Simulation summary

When polar orthorhombic Hf₀.₅Zr₀.₅O₂ (S.G. 29, Pca21), 1.56% O site vacancies, uncompensated ((111) epitaxial film, biaxial strain of -2%, alloy modelled by one Hf₁₆Zr₁₆O₆₃ SQS, spatially uniform switching where the spacer layers turn polar and the polar layers turn into spacers) is calculated with r2SCAN+rVV10 (remark: not checked against measurements), the ferroelectric switching energy barrier is 47.7 meV per formula unit, the total energy change on polarization reversal with the dopant configuration frozen is 9.6 meV per formula unit, the half of the polarisation reversal 2P_s along the c-axis is 58.0 μC cm⁻² and the out-of-plane spontaneous polarisation is 34.7 μC cm⁻².
When the reaction CH3OH* → CH3O* + H* on Rh(111) precovered with 11.9 O per nm² (1.01 nm² cell) is calculated with rev-vdW-DF2, the stretched O-H bond length in the TS geometry (bond breaking) is 1.59 Å, the magnitude of the imaginary vibrational wavenumber at the saddle point, slab kept rigid is 831 cm⁻¹, the net Bader charge of the adsorbate at the transition state is -0.15 e and the ZPE difference between transition state and initial state is -0.24 eV.
When initially bare Si₀.₅Ge₀.₅(100)-p(2×2) with buckled dimers after adsorption of 6.5 HF per nm² (1.23 nm^2 surface supercell) is calculated with r2SCAN+rVV10 (remark: a rebuilt layer, which a real surface needn't reach; one random arrangement of the alloy), the mean Bader charge of surface Ge bonded to 1 added H, after modification is 0.31 e and the mean length of the intact back bonds to Ge, Si after the modification (surface Ge bonded to 1 H of the added atoms) is 2.438 Å.
When a single Ag adatom at an A step (with a square microfacet) of Al(111) is calculated with transition-state theory on PBEsol with r2SCAN+rVV10's prefactor (remark: the same calculation in r2SCAN+rVV10 missed its lab check on barriers; only a scale, as the barrier is under 3 kT), the intralayer hop rate per path on the terrace, 25 °C is 7e+10 s⁻¹, the intralayer hop rate per path on the terrace, 100 °C is 1.3e+11 s⁻¹, the intralayer hop rate per path on the terrace, 250 °C is 2.5e+11 s⁻¹ and the intralayer hop rate per path on the terrace, 400 °C is 3.7e+11 s⁻¹.
We ran DFT-r2SCAN on substitutional Nb on the Si site at the 90° Shockley partial dislocation in cubic silicon [Fd3̄m] (Burgers vector 1/6⟨112⟩, line along ⟨110⟩, glide plane (111), core structure: glide set, with the single-period reconstruction, one defect per 15.4 Å of line) (remark: this method missed its lab check) and found that its dislocation binding energy of the defect with charge 0, positive if attractive is 1.92 eV, its dislocation binding energy of the defect with charge +1, positive if attractive is 1.75 eV and its dislocation binding energy of the defect with charge -1, positive if attractive is 1.85 eV.
We ran ωB97M-V/SMD//B3LYP-D4 on the Si–Si bond-breaking reaction of F⁻ with Si(OH)₃-Si(GeH₃)₃, a cluster model for SiGe, in water (associative pathway, 3 additional explicit waters, etchant concentration 1 mol/L) (remark: this method missed its lab check) and found that its ΔE_elec of the product complex vs. separated reactants is -142.2 kJ/mol.
We ran r2SCAN+rVV10 on rev-vdW-DF2 geometries on an ordered monolayer of the phosphonic acid C10H6F17O3P (R-PO(OH)2 → RPO3H* + ½ H2, R = 1H,1H,2H,2H-perfluorodecyl) on pristine (111) facet of Pt (3 × 10¹⁴ molecules/cm², 1 per cell) (remark: not checked against measurements) and found that its ΔE_rxn per molecule (vs uncoated surface + gas, negative if favourable) is -1.91 eV and its bare-substrate work function is 5.84 eV.
When P on O's site in beta-Ga2O3 [C2/m] (threefold (two tetrahedral Ga neighbors) O site, charge +1, P relaxed off the site) is calculated with HSE06 (partly with r2SCAN force constants) + T-matrix (remark: not checked against measurements; the defect's scattering is probably a little low; a charged defect's resonance can depend on the cell's size), the lowest-lying phonon scattering resonance frequency, phase-shift derived, sharp or broad is 2.6 THz.
We ran LAK on r2SCAN geometries on Cd-doped GaP (F-43m, 7.7×10²⁰ cm⁻³, 3.12% of Ga sites substituted) (periodic dopants in charge state q = 0, undoped lattice parameters from r2SCAN, w/o SOC) (remark: the same calculation in HSE06 missed its lab check) and found that its calculated ΔEg on doping (host-like band edges) is -0.074 eV.
We ran DFT-r2SCAN on La_Hf-C_O in m-hafnium oxide (O site type: 4 × Hf at mean 2.20 Å, spin polarization 0 μB at q = -1 and 1 μB at q = -2, metastable minimum used for q = -2) (remark: a lower electronic state was found; such barriers missed their lab check, and real ones can be far lower) and found that its Eb,n (classical, CC diagram, q = -1 before capture) is 0.15 eV.
When Li_Al-Ge_Al in aluminum nitride (charge 0, spin 1/2, about Cs symmetry, nucleus: N with 4 Al at 1.89 to 1.90 Å, 2.88 Å from the atom with the most spin) is calculated with DD-PBE0 on HSE06 geometries, the ¹⁴N isotropic hyperfine coupling constant is 3.40 MHz, the nitrogen-14 anisotropic hyperfine parameter (A∥ − a)/2 is 2.50 MHz, the CQ(¹⁴N) is 0.19 MHz and the ∫(ρ↑ − ρ↓) dV over the atom's Voronoi cell is 0.043 electrons.
We ran DFT-r2SCAN on N_Se-N_Se in 2H-tungsten diselenide [P6₃/mmc] (2H polytype, at the measured lattice, charge 0, Cs symmetry, local vibrational mode: the 3rd highest of 8, shared by the defect's N and N) and found that its harmonic frequency ω is 591 cm⁻¹ and its vibrational frequency in the harmonic approximation with both defect N atoms labeled as ¹⁵N rather than ¹⁴N is 572 cm⁻¹.
When a Si monovacancy near the SiO₂/Si(001) interface (model 3) (2.1 Å into the Si from interface 1, Si coordination 4) is calculated with DFT-HSE06 (remark: one site in one model; one charge is only metastable; the defect moves or rebonds away from this site; includes a wider rearrangement of the stack; its rebonding leaves an atom further out short of a bond; this method missed its lab check), the ΔQ between the relaxed geometries of charge states +2 and +1 is 3.1 amu^½ Å.
We ran r2SCAN+rVV10 on r2SCAN geometries on the recoil ejection of F from the surface of rearranged form of amorphous InGaZnO4 with OH, then modified (OH replaced by F: 1.7 per nm²) (kick along the outward normal to the F atom, which has 1 F-In bond to the surface and lies 0.55 Å below the highest atom, 1.16 nm² cell at 0 K) (remark: not checked against measurements; a learned potential made the glass) and found that its single-point removal energy of neutral F with no geometry optimization is 5.24 eV.
We ran PBEsol on HSE06 geometries on F_O-F_O in HZO [Pc] (polar orthorhombic phase, Hf and Zr in alternate (001) planes, charge +1, spin 1/2, on the O site with 1 Hf and 2 Zr at a mean 2.11 Å and the O site with 2 Hf and 1 Zr at a mean 2.11 Å, about C1 symmetry, nucleus: F with 2 Hf at 2.14 to 2.28 Å and 1 Zr at 2.33 Å, part of the defect, 2.33 Å from the atom with the most spin) (remark: this charge is never the stable one) and found that its ∫(ρ↑ − ρ↓) dV over the atom's Voronoi cell is 0.008 electrons.
We ran binary-encounter-Bethe (BEB) theory on G0W0 levels//ωB97X-D3(BJ) on gaseous NiCl2(tmeda) (name: dichloro(tetramethylethylenediamine)nickel) (remark: not checked against measurements) and found that its total electron impact ionisation cross-section at 10 eV is 0.164 Å², its total electron impact ionisation cross-section at 12 eV is 1.53 Å², its total electron impact ionisation cross-section at 15 eV is 4.51 Å², its total electron impact ionisation cross-section at 20 eV is 10.8 Å², its total electron impact ionisation cross-section at 30 eV is 20.6 Å² and its total electron impact ionisation cross-section at 50 eV is 29.3 Å².
When N_B-Al_B in h-boron nitride (expt. lattice, Q = +2) is calculated with DFT-r2SCAN (remark: such values missed their lab check, which had only other elements), the B 1s XPS binding energy shift from the pristine host (initial-state approximation, one atom 4.2 Å away from the defect center) is 2.37 eV.
When an O atom (bonded to 3 In and 1 Zn; 2.56 Å from the defect) at an O vacancy (charge 0; the missing O was bonded to 1 In, 1 Ga and 2 Zn; nearest metals Ga at 1.5 Å, Zn at 1.7 Å, Zn at 2.1 Å, In at 2.4 Å and Zn at 3.4 Å) in amorphous mixed oxide of indium, gallium and zinc in the atomic proportions 4:2:3 is calculated with DFT-r2SCAN (remark: not checked against measurements; a learned potential made the glass; with the core hole its sign may differ), the O 1s BE shift (initial state only) vs. mean O BE of the defect-free film is 0.67 eV and the initial-state O 1s core-level binding energy shift relative to the same atom in the defect-free structure is 0.16 eV.
When the ZrN(100)-supported Mg_4 cluster (bare support) (most stable structure located, not reacted with the substrate) is calculated with r2SCAN+rVV10 (remark: this method missed its lab check), the binding energy per atom relative to isolated adatoms (positive = bound) is 0.45 eV, the excess energy per atom relative to the bulk metal is 0.08 eV, the mean adsorption energy per atom relative to free atoms (positive = exothermic) is 1.73 eV and the E_frag (2 + 2 atoms, fragments adsorbed) is 0.89 eV.
We ran r2SCAN ΔSCF on r2SCAN+rVV10 geometries on a surface O atom (bonded to 3 La, and to Al of the adsorbate; 0.7 Å below the adsorbate-free surface's top heavy atom) beside the adsorbed product of the step O-H* + AlMe2Cl → O-AlMeCl* + CH4 on hydroxylated hexagonal La2O3(0001), with 10.0 OH per nm² (coverage 0.83 per nm²) (remark: its lab check passed, but had no case like this; one of several forms of this termination; the surface is metastable, as it has a lower form; the substrate's O line converged slowly; the product may have lower forms; a little less sure, as it converged slowly) and found that its O 1s chemical shift referenced to the substrate's own O 1s line is 0.82 eV and its final-state contribution to the O 1s core-level shift relative to the substrate peak is 0.63 eV.
We ran r2SCAN+rVV10 on the etch step (*N)3SiF + H(g) → (*N)2SiHF + *N• (H• breaking the Si-N back bond, from the Si side) on amorphous Si3N4 with 4.3 F and 4.3 NH per nm² (at a site with one Si that starts bonded to F at 1.58, N at 1.73, N at 1.77 and N at 1.80 Å, whose 1.80 Å bond breaks, 1.16 nm² cell) (remark: not checked against measurements; one patch of a glass that a learned potential made; one site of one small amorphous model; the surface is metastable, as it has a lower form) and found that its reactant adsorption energy (negative if bound) is -0.17 eV.
When an O atom (bonded to 3 Ga; 3.23 Å from the defect) at interstitial H (charge -1; as a hydroxyl; nearest metals Ga at 2.5 Å, Zn at 2.6 Å, Ga at 2.7 Å, Zn at 2.8 Å and Ga at 3.0 Å) in non-crystalline Ga-Zn oxide of metal composition Ga:Zn = 5:1 is calculated with DFT-r2SCAN (remark: not checked against measurements; a learned potential made the glass; metals trap two of the electrons; without the cell's charged background, about 0.2 eV higher per unit of positive charge; with the core hole its sign may differ), the O 1s BE shift (initial state only) vs. mean O BE of the defect-free film is -0.45 eV and the initial-state O 1s core-level binding energy shift relative to the same atom in the defect-free structure is -0.22 eV.
We ran RPBE on H diffusion along the Σ5 (210)[001] symmetric tilt grain boundary in bcc W (remark: the same calculation in r2SCAN missed its lab check) and found that its segregation energy relative to the most stable site in bulk W (negative = favourable) is -0.97 eV.
When the band of the Si-O stretch of O bonded to Hf and Si (mixed with the Hf-O stretch of O bonded to Hf and Si; one mode per cell) at the reacting site after the step O-Hf(OMe)3* + H2O → O-Hf(OH)(OMe)2* + MeOH (earlier: Hf(OMe)4 monomer binds at O-H and loses OMe as MeOH) on α-cristobalite SiO2(101) with 4.9 single silanols per nm² (1.6 nm² cell) is calculated with DFT-PBEsol (remark: such values missed their lab check in r2SCAN+rVV10; the product may have lower forms), the harmonic frequency ω is 1020 cm⁻¹.